Calculated properties

| compound | method | remark | result |
|---|---|---|---|
| Si0.86Sr0.08Al0.06O1.89 glass | r²SCAN+rVV10 | a learned potential made the glass; the cells have voids | mean Born charge (Al) 2.71 e; mean Born charge (O) -1.65 e; mean Born charge (Si) 3.21 e; mean Born charge (Sr) 2.44 e |
| Si0.36As0.28Se0.36 glass | r²SCAN+rVV10 | a learned potential made the glass | mean Born charge (As) -0.36 e; mean Born charge (Se) -1.35 e; mean Born charge (Si) 1.64 e |
| Hf0.6La0.4O1.8 glass | r²SCAN+rVV10 | a learned potential made the glass | mean Born charge (Hf) 4.83 e; mean Born charge (La) 4.20 e; mean Born charge (O) -2.55 e |
| amorphous Zr92La8 oxide | r²SCAN+rVV10 | a learned potential made the glass | mean Born charge (La) 4.36 e; mean Born charge (O) -2.59 e; mean Born charge (Zr) 5.14 e |
| amorphous Si93Al7 oxynitride with 35% N | r²SCAN+rVV10 | a learned potential made the glass | mean Born charge (Al) 2.65 e; mean Born charge (N) -2.09 e; mean Born charge (O) -1.78 e; mean Born charge (Si) 3.19 e |
| Ge0.37Te0.14Se0.49 glass | r²SCAN+rVV10 | a learned potential made the glass | mean Born charge (Ge) 2.23 e; mean Born charge (Se) -1.47 e; mean Born charge (Te) -0.65 e |
| In0.17As0.35Se0.48 glass | r²SCAN+rVV10 | a learned potential made the glass | mean Born charge (As) 0.85 e; mean Born charge (In) 3.25 e; mean Born charge (Se) -1.76 e |
| Si0.67B0.19Al0.08Ca0.06O1.81 glass | r²SCAN+rVV10 | a learned potential made the glass | mean Born charge (Al) 2.69 e; mean Born charge (B) 2.20 e; mean Born charge (Ca) 2.33 e; mean Born charge (O) -1.62 e; mean Born charge (Si) 3.22 e |
| Hf0.59Ge0.22Ta0.19O2.1 glass | r²SCAN+rVV10 | a learned potential made the glass | mean Born charge (Ge) 3.85 e; mean Born charge (Hf) 5.03 e; mean Born charge (O) -2.34 e; mean Born charge (Ta) 5.68 e |
| Si0.44C0.26O0.06H0.24 glass (2.116 g/cc) | r²SCAN+rVV10 | a learned potential made the glass | mean Born charge (C) -2.40 e; mean Born charge (H) -0.47 e; mean Born charge (O) -2.26 e; mean Born charge (Si) 1.97 e |
| Si0.67Zr0.18Al0.15O1.93 glass | r²SCAN+rVV10 | a learned potential made the glass | mean Born charge (Al) 2.73 e; mean Born charge (O) -1.76 e; mean Born charge (Si) 3.29 e; mean Born charge (Zr) 4.32 e |
| Ge0.4As0.25S0.35 glass | r²SCAN+rVV10 | a learned potential made the glass | mean Born charge (As) -0.27 e; mean Born charge (Ge) 2.01 e; mean Born charge (S) -2.03 e |
| amorphous Al50Nb50 oxide | r²SCAN+rVV10 | a learned potential made the glass | mean Born charge (Al) 3.16 e; mean Born charge (Nb) 5.42 e; mean Born charge (O) -2.14 e |
| In0.17Si0.22Te0.61 glass | r²SCAN+rVV10 | a learned potential made the glass | mean Born charge (In) 2.70 e; mean Born charge (Si) 1.69 e; mean Born charge (Te) -1.33 e |
| As0.27Se0.73 glass | r²SCAN+rVV10 | a learned potential made the glass | mean Born charge (As) 1.73 e; mean Born charge (Se) -0.64 e |
| Si0.56La0.35Sr0.09O1.74 glass | r²SCAN+rVV10 | a learned potential made the glass | mean Born charge (La) 4.00 e; mean Born charge (O) -1.95 e; mean Born charge (Si) 3.16 e; mean Born charge (Sr) 2.53 e |
| In2O3–SnO2–ZnO glass (80.5 mol% In2O3, 16.5 mol% SnO2, 3.1 mol% ZnO) | r²SCAN+rVV10 | a learned potential made the glass | mean Born charge (In) 3.27 e; mean Born charge (O) -2.16 e; mean Born charge (Sn) 4.01 e; mean Born charge (Zn) 2.24 e |
| silicon aluminum oxynitride glass (Al/(Si+Al) = 0.48, N/(N+O) = 0.16) | r²SCAN+rVV10 | a learned potential made the glass | mean Born charge (Al) 2.77 e; mean Born charge (N) -2.06 e; mean Born charge (O) -1.78 e; mean Born charge (Si) 3.18 e |
| Sn0.8In0.12Si0.08O1.94 glass | r²SCAN+rVV10 | a learned potential made the glass | mean Born charge (In) 3.41 e; mean Born charge (O) -2.05 e; mean Born charge (Si) 3.42 e; mean Born charge (Sn) 4.11 e |
| Ge0.21As0.28Te0.29Se0.22 glass | r²SCAN+rVV10 | a learned potential made the glass | mean Born charge (As) 0.66 e; mean Born charge (Ge) 2.11 e; mean Born charge (Se) -1.57 e; mean Born charge (Te) -0.88 e |
| Ta0.42Te0.58O2.21 glass | r²SCAN+rVV10 | a learned potential made the glass | mean Born charge (O) -2.39 e; mean Born charge (Ta) 6.46 e; mean Born charge (Te) 4.33 e |
| Nb0.6Hf0.33Te0.07O2.3 glass | r²SCAN+rVV10 | a learned potential made the glass | mean Born charge (Hf) 5.52 e; mean Born charge (Nb) 5.96 e; mean Born charge (O) -2.49 e; mean Born charge (Te) 4.52 e |
| amorphous Al65Ta35 oxide | r²SCAN+rVV10 | a learned potential made the glass | mean Born charge (Al) 3.00 e; mean Born charge (O) -2.04 e; mean Born charge (Ta) 5.19 e |
| Ta0.71Ge0.05Te0.24O2.35 glass | r²SCAN+rVV10 | a learned potential made the glass | mean Born charge (Ge) 4.13 e; mean Born charge (O) -2.40 e; mean Born charge (Ta) 6.20 e; mean Born charge (Te) 4.42 e |